- a-InGaZnO4 at a low density of 5.24 g/cm³, In atom (neighbours O at 2.02, 2.11, 2.13, 2.15 and 2.18 Å; nearest metal In at 3.10 Å; 4.56 Å from the defect) at interstitial H (charge 0; as H on metal; nearest metals Zn at 1.7 Å, Zn at 2.3 Å, Zn at 2.9 Å, Ga at 3.1 Å and In at 3.4 Å): HSE06 on r2SCAN geometries (remark: a learned potential made the glass; this form is never the stable one in HSE06) site-projected s spin magnetisation (PAW sphere) 0.001 electrons, on-site p spin magnetisation within the PAW radius 0.003 electrons, d component of the site-projected spin magnetisation (PAW sphere) 0.002 electrons